Calculated properties

HSEsol predicts that rhombohedral SrGeF (R-3m) has a computed bandgap energy of 1.2 eV.

PET-OMat-S (machine-learned potential) predicts that tetragonal CoFeHfSi (P4222) has a frequency of the lowest Γ-point optical mode (negative values denote imaginary frequencies) of 71.71 cm-1.

HSE03 gives trigonal ZnMg2CdS4 (P3m1) an electron effective mass of 0.23 m_e.

r2SCAN gives orthorhombic AlGaPSb (Pmc21) (lattice fixed to that of GaAlAsSb) a mean nearest-neighbour distance of 2.493 Å and an average of the 4 shortest interatomic distances from the P site of 2.452 Å.

PET-MAD-S 1.6 (machine-learned potential) gives monoclinic Zn6S2Se3Te (Pm) a frequency of the lowest Γ-point optical mode (negative values denote imaginary frequencies) of 49.60 cm-1.

HSE06 gives monoclinic AuBaN (C2/c) a computed bandgap energy of 0.7 eV.

r2SCAN gives FeRuGa (Cm) (remark: not the ground state; doubtful: it includes the strain energy of another functional's geometry) a total-energy difference E − E(ordered Amm2) of -53.27 meV/atom.

r2SCAN predicts that W3MoSi2 (Fmm2) (-2% uniaxial strain along [100]) has a volume of 14 A^3/atom.